DFT results

formula, symmetry, functional, remark, result, measured
Ba3MnSe4, I-43m, r2SCAN, -, largest atom-resolved magnetic moment 4.36 Bohr magnetons; μ_0M_s 0.00 T; energy by which FM order is favored over the best competing order -2 meV per magnetic atom, -
KFe3O6, C2/m, r²SCAN+rVV10, -, largest atom-resolved magnetic moment 3.75 Bohr magnetons; μ_0M_s 0.00 T; energy by which FM order is favored over the best competing order -182 meV per magnetic atom, -
WI2Br2, Cmmm, r²SCAN+U+rVV10, -, largest atom-resolved magnetic moment 1.44 Bohr magnetons; μ_0M_s 0.14 T; energy by which FM order is favored over the best competing order 1 meV per magnetic atom, -
Ag2OsBr6, R-3, r2SCAN, -, largest atom-resolved magnetic moment 1.16 Bohr magnetons; μ_0M_s 0.00 T, -
GdH2Cl, R-3m, r²SCAN+rVV10, -, largest atom-resolved magnetic moment 6.82 Bohr magnetons; μ_0M_s 0.00 T; energy by which FM order is favored over the best competing order -4 meV per magnetic atom, -
molybdenum iron boride (Mo2FeB2), P4/mbm, PBE, -, largest atom-resolved magnetic moment 1.86 Bohr magnetons; μ_0M_s 0.00 T; magnitude of the spin polarisation of the Fermi-level density of states 0.0 %; energy by which FM order is favored over the best competing order -12 meV per magnetic atom, -
CaCoTc2O6, Pmc21, r²SCAN+U, the magnetic order is undecided, largest atom-resolved magnetic moment 2.56 Bohr magnetons; μ_0M_s 0.32 T; energy by which FM order is favored over the best competing order -172 meV per magnetic atom, -
manganese chromate (MnCrO4), C2/m, r²SCAN+rVV10, -, largest atom-resolved magnetic moment 2.59 Bohr magnetons; μ_0M_s 0.94 T; magnitude of the spin polarisation of the Fermi-level density of states 100 %; energy by which FM order is favored over the best competing order 6 meV per magnetic atom, "Mn0.5Cr0.5O2 (alloy, orthorhombically distorted rutile, CaCl2 type, Pnnm): saturation moment per atom 0.107 μB"
RaNiIO6, P312, r2SCAN, the magnetic order is undecided, largest atom-resolved magnetic moment 0.87 Bohr magnetons; μ_0M_s 0.09 T; energy by which FM order is favored over the best competing order 0.0 meV per magnetic atom, -
L12 GdAl3, -, r2SCAN, -, largest atom-resolved magnetic moment 7.19 Bohr magnetons; μ_0M_s 0.00 T; magnitude of the spin polarisation of the Fermi-level density of states 0.0 %; energy by which FM order is favored over the best competing order -49.7 meV per magnetic atom, -
UHfTe3, Cmcm, PBE, -, largest atom-resolved magnetic moment 2.71 Bohr magnetons; μ_0M_s 0.26 T; magnitude of the spin polarisation of the Fermi-level density of states 68 %; energy by which FM order is favored over the best competing order 10 meV per magnetic atom, -
Y5CoB, P4/nmm, r2SCAN, -, largest atom-resolved magnetic moment 0.48 Bohr magnetons; μ_0M_s 0.00 T; magnitude of the spin polarisation of the Fermi-level density of states 0.0 %, -
Fe3V5O12, P1, r²SCAN+U, -, largest atom-resolved magnetic moment 3.85 Bohr magnetons; μ_0M_s 0.00 T; energy by which FM order is favored over the best competing order -141 meV per magnetic atom, -
Gd2CrO4, Cmce, r²SCAN+U, -, largest atom-resolved magnetic moment 6.84 Bohr magnetons; μ_0M_s 0.00 T; energy by which FM order is favored over the best competing order -29 meV per magnetic atom, -
CrVO3(AsO4), P1, r2SCAN, -, largest atom-resolved magnetic moment 1.65 Bohr magnetons; μ_0M_s 0.00 T; energy by which FM order is favored over the best competing order -2 meV per magnetic atom, -
rhenium tetrachloride (ReCl4), P2/c, r²SCAN+rVV10, -, largest atom-resolved magnetic moment 1.60 Bohr magnetons; μ_0M_s 0.00 T; energy by which FM order is favored over the best competing order -18 meV per magnetic atom, -
InAlCm2O6, P2_1/c, r2SCAN, -, largest atom-resolved magnetic moment 6.38 Bohr magnetons; μ_0M_s 0.00 T; energy by which FM order is favored over the best competing order -10.6 meV per magnetic atom, -
TiBe, Cmcm, r2SCAN, -, largest atom-resolved magnetic moment 0.40 Bohr magnetons; μ_0M_s 0.29 T; magnitude of the spin polarisation of the Fermi-level density of states 2 %; energy by which FM order is favored over the best competing order 4.9 meV per magnetic atom, -
Cr3AlB2, Pmmn, r2SCAN, -, largest atom-resolved magnetic moment 1.98 Bohr magnetons; μ_0M_s 0.00 T; magnitude of the spin polarisation of the Fermi-level density of states 0.0 %; energy by which FM order is favored over the best competing order -46 meV per magnetic atom, -
HgMnF6, R-3, r²SCAN+U, -, largest atom-resolved magnetic moment 2.51 Bohr magnetons; μ_0M_s 0.33 T; energy by which FM order is favored over the best competing order 1 meV per magnetic atom, -
Gd2Au2Sn, P4/mbm, r2SCAN, -, largest atom-resolved magnetic moment 7.08 Bohr magnetons; μ_0M_s 0.00 T; magnitude of the spin polarisation of the Fermi-level density of states 0.0 %; energy by which FM order is favored over the best competing order -3 meV per magnetic atom, -
U3O6F, C2/m, r2SCAN, -, largest atom-resolved magnetic moment 1.63 Bohr magnetons; μ_0M_s 0.00 T, -
Cu2MnVS4, Pm, r2SCAN, -, largest atom-resolved magnetic moment 3.72 Bohr magnetons; μ_0M_s 0.00 T; magnitude of the spin polarisation of the Fermi-level density of states 0.0 %; energy by which FM order is favored over the best competing order -28 meV per magnetic atom, -
SrReO3, Pm-3m, HSE06, -, largest atom-resolved magnetic moment 1.28 Bohr magnetons; μ_0M_s 0.00 T, -